{"formula": "Sr4Ta2O9", "sg": "P-3c1, No. 165", "xc": "Meep, on r2SCAN with the gap of HSE06", "efficiency of a flat lens's zone at 365 nm [%]": 49}
{"formula": "NaCaTiTaO6", "sg": "P21", "xc": "Meep, on r2SCAN with the gap of HSE06", "efficiency of a flat lens's zone at 365 nm [%]": 77}
{"formula": "Sc2Ti3O9", "sg": "Cmcm, No. 63", "xc": "Meep, on r2SCAN with the gap of HSE06", "efficiency of a flat lens's zone at 365 nm [%]": 77}
{"formula": "hafnium titanate", "sg": "Pca2_1, No. 29", "xc": "Meep, on r2SCAN with the gap of HSE06", "efficiency of a flat lens's zone at 365 nm [%]": 84}
{"formula": "stibiocolumbite (NbSbO4)", "xc": "Meep, on r2SCAN with the gap of HSE06", "efficiency of a flat lens's zone at 365 nm [%]": 90}